r2SCAN+rVV10 run on Zn(IO₃)₂·2H₂O [P1̄] finished: C11 = 50.3 GPa, C12 = 20.0 GPa, C13 = 32.1 GPa, C22 = 56.5 GPa, C23 = 25.0 GPa, C33 = 96.2 GPa
DFT-r2SCAN run on Ba2 Mg6 Zn1 [C2/m] finished: C46 = 1.8 GPa
DFT-r2SCAN run on B4 Ca1 Ir4 [P4₂/n] finished: C11 = 287 GPa, C12 = 185 GPa, C13 = 210 GPa, C33 = 377 GPa, C44 = 89.0 GPa, C66 = 103 GPa
DFT-r2SCAN run on B5 Cl1 O9 Sr2 [Pnn2] finished: C11 = 140 GPa, C12 = 16.6 GPa, C13 = 35.4 GPa, C22 = 137 GPa, C23 = 52.0 GPa, C33 = 209 GPa